Calculated properties

At the r2SCAN+U level, ZnNiScO₄ [C2/c] shows a V/N of 10.9 Å³ per atom. At the r2SCAN shifted to the HSE06 gap level, Ca₂(SO₄)₂·H₂O [C2] shows a direct optical absorption onset E_onset at 1 μm⁻¹ of 8.57 eV, a calculated onset–gap separation (E_onset − E_gap) of 0.70 eV, a direct optical absorption onset E_onset at 10 μm⁻¹ of 9.11 eV, a direct-transition absorption coefficient α(589 nm) of 0.00 per μm and an ideal solar cell efficiency η (thickness L = 0.5 μm, direct absorption) of 0.0 %. According to r2SCAN+rVV10, Fr2MnTe2 [Ibam] has a Te-site Vzz of -9.42 ×10²¹ V/m² and an asymmetry parameter of the electric field gradient at Te of 0.05. According to DFT-r2SCAN, NiPt₃ [Pnma] has a calculated electronic band gap Eg with SOC included of 0.00 eV. At the r2SCAN+rVV10 level, C₁₀H₁₀Cl₂N₂Pd [C2/c] shows a V/N of 11.0 Å³ per atom. At the DFT-r2SCAN level, ScBr₄ [C2/m] shows a non-SOC r2SCAN band gap of 2.09 eV. At the DFT-r2SCAN level, Gd3Ni2Rh2Si4 [Immm] shows a number of electrons in occupied 4d states per Rh atom of 8.4, an occupied Rh 4d band center relative to the Fermi level of -3.30 eV, a number of electrons in occupied 3p states per Si atom of 2.9 and an occupied Si 3p band center relative to the Fermi level of -3.18 eV. According to DFT-r2SCAN, Ca₂Pt₂Bi [C2/c] has a ΔHf of -0.93 eV atom⁻¹.